LiSbTe2 in R-3m, temperature: 600, carriers: holes, doping: 19; derived from strained cells' stresses (r2SCAN+rVV10); speed of longitudinal sound 3.5 km/s